[r2SCAN meta-GGA] orthorhombic CoNi2CuAl4 [Pmmm, orthorhombic]: room-temperature resistivity = 11 uOhm cm
[MACE-MPA-0 (machine-learned potential)] tetragonal Pb2In2O5 [P4/mmm, tetragonal] (remark: without LO-TO splitting): top zone-centre optical mode = 652 1/cm
[MACE-MPA-0 (machine-learned potential)] Cs2CaCd2S4 [C2/m], -2.4% uniaxial strain along [100]: volume = 30 Å³/atom
[DFT (PBEsol)] Ca3Zn [P-6m2]: in-plane ρλ product = 24.34 10⁻¹⁶ Ω m², ρλ product along [001] = 15.38 10⁻¹⁶ Ω m², isotropic Poisson ratio (VRH) = 0.343, speed of sound (longitudinal, polycrystalline) = 3.654 km/s, aggregate shear-wave velocity V_S = 1.786 km/s, Debye temperature from elastic constants = 184.2 K